[DFT-PBEsol] (1 1 0)-oriented zincblende GaAs surface (F4̄3m), 10.2 Å film: CBM depth below vacuum = 4.04 eV; vs observed: electron affinity 4.07 eV (single crystal, (110) face, photoelectric threshold minus gap)